Q: What does rigid-ion Morse (force field) give for SnSi2O6 in C2 (+1.2% biaxial strain in the (100) plane) (remark: doubtful: it relaxed to a cell whose proportions differ from the given one's by over 8%)?
A: The total energy per atom referenced to zero strain is 0.602 meV per atom and the average of the two in-plane principal stresses (tension taken as positive) is 0.533 GPa.

Q: What does PBE+D3(BJ) give for ordered Sn$_{0.5}$Ge$_{0.5}$Se$_2$ in P2/m, No. 10 (ε_[001] = +1%, uniaxial)?
A: The total energy per atom referenced to zero strain is 0.700 meV per atom and the longitudinal stress in uniaxial tension (+) or compression (−) is 0.913 GPa.